Calculations on rhombohedral Ga2In3As5 (R3m, rhombohedral) with PBEsol yield a formation enthalpy of -0.22 eV/atom.

With rSCAN, we obtain for orthorhombic NbTaAsP (Imm2, orthorhombic) a formation enthalpy of -0.90 eV/atom.

Calculations on MnRhPtGa (F-43m) with r²SCAN yield a formation enthalpy of -0.70 eV/atom.

Calculations on rhombohedral AlB4As5 (R3m, rhombohedral) with PBEsol yield a formation enthalpy of 0.03 eV/atom.

Calculations on hexagonal GaIn2AlO6 (P-6m2, hexagonal) with PBEsol yield a formation enthalpy of -2.06 eV/atom.

With HSE06, we obtain for cubic BeTe (beryllium telluride) (F-43m, cubic) (remark: doubtful: it includes the strain energy of another functional's geometry) a formation enthalpy of -0.49 eV/atom.

Calculations on hexagonal Ta6BSi2 (P-62m, hexagonal) with PBEsol yield a formation enthalpy of -0.49 eV/atom.

With r²SCAN, we obtain for trigonal Hg3Zn5S8 (P3m1, trigonal) a formation enthalpy of -0.67 eV/atom.

Calculations on monoclinic HgNa2Te2 (P21/m, monoclinic) with PBEsol yield a formation enthalpy of -0.47 eV/atom.

With HSE06, we obtain for LiTiPtIn (F-43m) (remark: doubtful: it includes the strain energy of another functional's geometry) a formation enthalpy of -0.78 eV/atom.

With rVV10, we obtain for monoclinic Zn2F3I (Cm, monoclinic) a formation enthalpy of -1.84 eV/atom.

Calculations on orthorhombic RbCsIBr (Imm2, orthorhombic) with PBEsol yield a formation enthalpy of -1.75 eV/atom.

Calculations on trigonal MoHfSi2C4 (P3m1, trigonal) with SOGGA11 yield a formation enthalpy of -0.10 eV/atom.

With r²SCAN, we obtain for hexagonal Ni2Sc2GeSi (P-6m2, hexagonal) a formation enthalpy of -0.81 eV/atom.

Calculations on Mg6GaAl (Amm2) with LDA yield a formation enthalpy of -0.02 eV/atom.

With HSE06, we obtain for La3AuGa2 (P4/mmm) a formation enthalpy of -0.67 eV/atom.

Calculations on Mg2LaYPd2Si4 (C222) with PET-OMAD-S (machine-learned potential) yield a formation enthalpy of -0.78 eV/atom.

Calculations on rhombohedral AlIn4PSb4 (R3m, rhombohedral) with mBEEF yield a formation enthalpy of -0.20 eV/atom.

Calculations on orthorhombic In2AsSb (Pmn21, orthorhombic) with r²SCAN yield a formation enthalpy of -0.30 eV/atom.

With LDA, we obtain for orthorhombic Ga2Al2PAsSb2 (Amm2, orthorhombic) a formation enthalpy of -0.23 eV/atom.

With r²SCAN, we obtain for orthorhombic NiLaB2 (Amm2, orthorhombic) a formation enthalpy of -0.30 eV/atom.

With MS1, we obtain for rhombohedral AlGa4P3Sb2 (R3m, rhombohedral) a formation enthalpy of -0.30 eV/atom.

Calculations on orthorhombic LiNa3K2Cs2Te4 (Fmm2, orthorhombic) with PBEsol yield a formation enthalpy of -1.00 eV/atom.

Calculations on rhombohedral LuNa3F6 (R3, rhombohedral) with r²SCAN yield a formation enthalpy of -3.52 eV/atom.